| compound | symmetry | system | method | remark | result |
|---|---|---|---|---|---|
| monoclinic In8AlGaAs10 | Cm, #8 | - | DFT (PBEsol) | - | mean atomic volume 27.0 Å3/atom |
| trigonal WCo4Al | P-3m1, #164 | - | EAM (force field) | - | B0 164 GPa |
| CaPdAuGa2 | - | thin (100)-oriented layer, about 8 Å thick (on the ordered crystal's own axes) | WC | doubtful | D(E) averaged from about 0.2 eV below to about 0.2 eV above EF 0.637 states/eV per atom |
| tetragonal Sr2NiH5(100) surface | I4mm, #107 | 5.2 Å film | MACE-MPA-0 (machine-learned potential) | - | surface energy 0.65 J/m2 |